First-principles data

Within rVV10, In2Ga2S3Se (Cm) (+2% biaxial strain in the (100) plane) is found to have a calculated smallest direct gap of 0.174 eV.
ordered Sn0.75Ge0.25S (#6) was studied in r²SCAN+rVV10, where its electron effective mass equals 0.31 electron masses.
Au2 Ca1 La1 (#225) was studied in SevenNet-0 (machine-learned potential), where its volume equals 25.8 Å³ per atom.
Within PBEsol, Si6 Ti2 V1 (#21) is found to have a bulk modulus of 165 GPa.
Within r2SCAN, ordered Cd0.4Zn0.6O (#160) is found to have a formation energy of -1.40 eV per atom.
BAs (Fm-3m) was studied in r²SCAN+SOC, where its density of states within about 0.2 eV of the Fermi level equals 0.363 states/eV per atom and its mean Fermi velocity equals 13.01 10⁵ m/s.
Within LDA+SOC, Zn3Se2Te (I-4m2) is found to have an electron effective mass of 0.07 electron masses.
Within HSE06, HfSc3Ga4Sb4 (I4mm) (on the lattice of HfTi3Ga4Sb4) is found to have a density of states within about 0.4 eV of the Fermi level of 0.426 states/eV per atom.